{"formula": "Cd3BeTe4(102) surface", "sg": "I-42m, No. 121", "xc": "r2SCAN", "ionisation energy [eV]": 5.54}
{"formula": "Al5As3S3(010) surface", "sg": "Cm, No. 8", "xc": "r2SCAN", "ionisation energy [eV]": 6.04}
{"formula": "MgHg2CdTe4(001) surface", "sg": "I-42m, No. 121", "xc": "r2SCAN+rVV10", "ionisation energy [eV]": 5.63}
{"formula": "CdRh2O4(100) surface", "sg": "Fd-3m, No. 227", "xc": "r2SCAN", "ionisation energy [eV]": 4.19}
{"formula": "Ga4SiO8", "sg": "C2/m", "case": "(20-1) surface", "xc": "r2SCAN", "ionisation energy [eV]": 8.23}
{"formula": "LiSm2OsO6(011) surface", "sg": "P21/c, No. 14", "xc": "r2SCAN", "remark": "4f levels left out", "ionisation energy [eV]": 3.73}
{"formula": "BiMg2O2(AsO4)", "sg": "Cmcm, No. 63", "case": "(130) surface plane", "xc": "r2SCAN", "ionisation energy [eV]": 5.87}
{"formula": "Na2Bi4O7", "sg": "C2/c", "case": "(110) surface", "xc": "r2SCAN", "ionisation energy [eV]": 5.26}
{"formula": "K2TbCl5(011) surface", "sg": "Pnma, No. 62", "xc": "r2SCAN", "remark": "4f levels left out", "ionisation energy [eV]": 6.82}
{"formula": "SnSi3O8(20-21) surface", "sg": "P3221, No. 154", "xc": "r2SCAN", "ionisation energy [eV]": 7.52}
{"formula": "Na3Sr3GaP4(10-10) surface", "sg": "P63mc, No. 186", "xc": "r2SCAN+rVV10", "ionisation energy [eV]": 2.49}
{"formula": "double perovskite barium magnesium tungstate(110) surface", "xc": "r2SCAN", "ionisation energy [eV]": 5.75}
{"formula": "InSe2(001) surface", "sg": "C2/m, No. 12", "xc": "r2SCAN+rVV10", "ionisation energy [eV]": 5.90}
{"formula": "Cs2HgSbBr6(111) surface", "sg": "Fm-3m, No. 225", "xc": "r2SCAN+rVV10", "ionisation energy [eV]": 5.83}
{"formula": "wolframite InTaO4", "sg": "P2/c", "case": "(010) surface", "xc": "r2SCAN+rVV10", "ionisation energy [eV]": 7.34}
{"formula": "HfSnS3(001) surface", "sg": "Pnma, No. 62", "xc": "r2SCAN+rVV10", "ionisation energy [eV]": 5.70}